{"formula": "orthorhombic Li2PdO2(010) surface", "sg": "#71", "case": "5.7 Å slab", "xc": "MACE-MPA-0+D3(BJ) (machine-learned potential)", "surface energy per unit area [J/m²]": 1.17}